Simulation summary

## rutile TiO₂, (110) film strained 25% of the way to the lattice of SnO2, space group Ima2, the ideal rutile cell's axes a ≤ b
DFT (LDA) results
remark: not checked against measurements; functionals disagree on whether it's polar; the cell is polar, so this may be a frozen ferroelectric's response; its symmetry isn't settled; undoped rutile TiO2 comes out much too soft
polarization P from ionic displacements and formal charges: 7.9 μC cm⁻²

## perovskite CaTiO3 with 1 Mg for Ti and 2 La for Ca in 8 formula units, lowest arrangement found, stress-free, space group P1, pseudocubic axes a ≤ b ≤ c
r2SCAN+rVV10 results
remark: not checked against measurements; the perovskite cell's tilts and polarity may come from its cation order; functionals disagree on how polar it is; the cell is polar, so this may be a frozen ferroelectric's response; includes local shifts around the defects
polarization P from ionic displacements and formal charges: 7.5 μC cm⁻²

## rutile TiO₂ codoped with 1 Al_Ti and 1 P_Ti per 16 f.u., lowest-energy configuration in the search, zero-stress geometry, symmetry P1, a ≤ b along the parent rutile axes
DFT (LDA) results
remark: not checked against measurements; the rutile cell can't hold a distortion that may lower it; the cell is polar, so this may be a frozen ferroelectric's response; undoped rutile TiO2 comes out much too soft; includes local shifts around the defects
polarization P from ionic displacements and formal charges: 15.9 μC cm⁻²

## TiO₂ in the rutile structure with Er on 1 of the Ti sites and F on 1 of the O sites in 8 formula units, space group Cm, lowest-energy configuration sampled, fully relaxed at zero pressure, a ≤ b in the parent rutile frame
r2SCAN+rVV10 results
remark: not checked against measurements; the cell is polar, so this may be a frozen ferroelectric's response; undoped rutile TiO2 comes out much too soft; includes local shifts around the defects
polarization P from ionic displacements and formal charges: 1.1 μC cm⁻²

## Ruddlesden-Popper phase Sr₄Ti₃O₁₀, (001) film clamped to the lattice of SrMoO3, space group Aea2, the ideal Ruddlesden-Popper cell's axes a ≤ b
DFT (LDA) results
remark: not checked against measurements; the cell is polar, so this may be a frozen ferroelectric's response
polarization P from ionic displacements and formal charges: 13.3 μC cm⁻²

## rutile TiO₂ supercell (16 formula units) with 1 Al and 1 V substituting for Ti atoms, space group Cm, lowest-energy configuration sampled, fully relaxed at zero pressure, a ≤ b in the parent rutile frame
DFT-PBEsol results
remark: not checked against measurements; the cell is polar, so this may be a frozen ferroelectric's response; undoped rutile TiO2 comes out much too soft; includes local shifts around the defects
polarization P from ionic displacements and formal charges: 10.0 μC cm⁻²

## rutile TiO₂ with 1 Ti replaced by Si in a supercell of 8 formula units, (110) layer lattice-matched to IrO₂ by in-plane strain, Cm symmetry, axes labeled as in ideal rutile with a no longer than b
DFT-PBEsol results
remark: not checked against measurements; for one orientation of the dopants; the cell is polar, so this may be a frozen ferroelectric's response; undoped rutile TiO2 comes out much too soft; includes local shifts around the defects
polarization P from ionic displacements and formal charges: 50.3 μC cm⁻²

## rutile TiO₂ with 4 Ti replaced by Si in a supercell of 8 formula units, Cm (No. 8), one SQS, σij = 0, ideal rutile frame with a ≤ b
DFT-PBEsol results
remark: not checked against measurements; the cell is polar, so this may be a frozen ferroelectric's response; undoped rutile TiO2 comes out much too soft; includes local shifts around the defects
polarization P from ionic displacements and formal charges: 11.6 μC cm⁻²

## perovskite-type SrTiO₃, epitaxial (110) film, +0.5% in-plane biaxial strain, P1 symmetry, axes apc ≤ bpc
r2SCAN+rVV10 results
remark: not checked against measurements; functionals disagree on how polar it is; the cell is polar, so this may be a frozen ferroelectric's response; its symmetry isn't settled; omits the quantum motion that keeps real SrTiO3 non-polar
polarization P from ionic displacements and formal charges: 11.9 μC cm⁻²

## anatase TiO₂ with beryllium replacing 1 of the titanium atoms and 1 beryllium interstitial in every 8 formula units, most favorable arrangement found, P1 symmetry, no external stress, a ≤ b in the ideal anatase frame
DFT-PBEsol results
remark: not checked against measurements; the cell is polar, so this may be a frozen ferroelectric's response; includes local shifts around the defects
polarization P from ionic displacements and formal charges: 18.4 μC cm⁻²

## perovskite SrTiO3 with 2 Y for Sr and 2 Al for Ti in 8 formula units, one quasi-random cell, stress-free, space group P1, pseudocubic axes a ≤ b ≤ c
DFT-PBEsol results
remark: not checked against measurements; the cell is polar, so this may be a frozen ferroelectric's response; omits the quantum motion that keeps real SrTiO3 non-polar; includes local shifts around the defects
polarization P from ionic displacements and formal charges: 14.4 μC cm⁻²

## rutile TiO₂ with 2 Al_Ti and 1 V_O per 16-f.u. cell, most stable configuration found, (101)-oriented film, +1% in-plane biaxial strain, P1 symmetry, axes of the ideal rutile cell
r2SCAN+rVV10 results
remark: not checked against measurements; the rutile cell can't hold a distortion that may lower it; for one orientation of the dopants; the cell is polar, so this may be a frozen ferroelectric's response; undoped rutile TiO2 comes out much too soft; includes local shifts around the defects
polarization P from ionic displacements and formal charges: 7.7 μC cm⁻²

## superlattice built from repeated rutile TiO₂/HfO₂ (110) bilayers, 3/1 cation monolayers per period, unstressed, Pm symmetry, axes as in the undistorted rutile cell, a ≤ b
r2SCAN+rVV10 results
remark: not checked against measurements; the rutile cell can't hold a distortion that may lower it; the cell is polar, so this may be a frozen ferroelectric's response; undoped rutile TiO2 comes out much too soft
polarization P from ionic displacements and formal charges: 7.4 μC cm⁻²

## perovskite-type BaTiO₃, coherent epitaxial (001) film on SrRuO₃ substrate, space group P4mm, axes apc ≤ bpc
DFT-PBEsol results
remark: not checked against measurements; the cell is polar, so this may be a frozen ferroelectric's response
polarization P from ionic displacements and formal charges: 27.1 μC cm⁻²

## perovskite CaTiO3 with 3 Sn for Ti in 8 formula units, one quasi-random cell, stress-free, space group P1, pseudocubic axes a ≤ b ≤ c
DFT (LDA) results
remark: not checked against measurements; the cell is polar, so this may be a frozen ferroelectric's response; includes local shifts around the defects
polarization P from ionic displacements and formal charges: 3.3 μC cm⁻²

## perovskite SrTiO₃ with 7 Sr replaced by Ba in a supercell of 8 formula units, one stress-free SQS supercell, R3m symmetry, apc ≤ bpc ≤ cpc
DFT-PBEsol results
remark: not checked against measurements; the cell is polar, so this may be a frozen ferroelectric's response; omits the quantum motion that keeps real SrTiO3 non-polar; includes local shifts around the defects
polarization P from ionic displacements and formal charges: 21.9 μC cm⁻²

## Ruddlesden-Popper Sr3Ti2O7 with 1 La for Sr and 1 Al for Ti in 2 formula units, lowest arrangement found, stress-free, space group Pm, the ideal Ruddlesden-Popper cell's axes a ≤ b
DFT-PBEsol results
remark: not checked against measurements; functionals disagree on whether it's polar; the cell is polar, so this may be a frozen ferroelectric's response; includes local shifts around the defects
polarization P from ionic displacements and formal charges: 1.1 μC cm⁻²

## rutile TiO₂ with 2 Y_Ti and 1 V_O per 8-f.u. cell, (110) film with in-plane lattice fixed to IrO₂, most favorable arrangement found, space group Cm, No. 8, a ≤ b in the ideal rutile frame
r2SCAN+rVV10 results
remark: not checked against measurements; the rutile cell is partly reconstructed; functionals disagree on how polar it is; for one orientation of the dopants; the cell is polar, so this may be a frozen ferroelectric's response; undoped rutile TiO2 comes out much too soft; includes local shifts around the defects
polarization P from ionic displacements and formal charges: 2.9 μC cm⁻²

## perovskite-type BaTiO₃, (001)-oriented film under -1% biaxial strain, space group P4mm, pseudocubic setting with a ≤ b
DFT (LDA) results
remark: not checked against measurements; functionals give different space groups; the cell is polar, so this may be a frozen ferroelectric's response
polarization P from ionic displacements and formal charges: 17.7 μC cm⁻²

## rutile TiO2, (110) film clamped to the lattice of RuO2, space group Cmm2, the ideal rutile cell's axes a ≤ b
DFT-PBEsol results
remark: not checked against measurements; the cell is polar, so this may be a frozen ferroelectric's response; undoped rutile TiO2 comes out much too soft
polarization P from ionic displacements and formal charges: 35.1 μC cm⁻²

## rutile TiO₂ with 2 Ga_Ti and 1 V_O per 8-f.u. cell, energetically preferred among sampled configurations, (110) thin film coherent with MoO₂, P1 structure, axes a ≤ b of the rutile parent cell
r2SCAN+rVV10 results
remark: not checked against measurements; for one orientation of the dopants; the cell is polar, so this may be a frozen ferroelectric's response; undoped rutile TiO2 comes out much too soft; includes local shifts around the defects
polarization P from ionic displacements and formal charges: 6.8 μC cm⁻²

## perovskite SrTiO3 with 1 In for Ti and 1 F for O in 8 formula units, lowest arrangement found, stress-free, space group P1, pseudocubic axes a ≤ b ≤ c
DFT-PBEsol results
remark: not checked against measurements; the cell is polar, so this may be a frozen ferroelectric's response; omits the quantum motion that keeps real SrTiO3 non-polar; includes local shifts around the defects
polarization P from ionic displacements and formal charges: 15.2 μC cm⁻²

## perovskite SrTiO3 with 1 Ba for Sr in 8 formula units, stress-free, space group R3, pseudocubic axes a ≤ b ≤ c
DFT-PBEsol results
remark: not checked against measurements; functionals disagree on how polar it is; the cell is polar, so this may be a frozen ferroelectric's response; its symmetry isn't settled; omits the quantum motion that keeps real SrTiO3 non-polar; includes local shifts around the defects
polarization P from ionic displacements and formal charges: 14.9 μC cm⁻²

## perovskite SrTiO₃ with 1 Sr replaced by Ba in a supercell of 4 formula units, (110) film clamped to the lattice of SrRuO3, space group Pm, pseudocubic axes a ≤ b
DFT-PBEsol results
remark: not checked against measurements; functionals give different space groups; for one orientation of the dopants; the cell is polar, so this may be a frozen ferroelectric's response; omits the quantum motion that keeps real SrTiO3 non-polar; includes local shifts around the defects
polarization P from ionic displacements and formal charges: 15.6 μC cm⁻²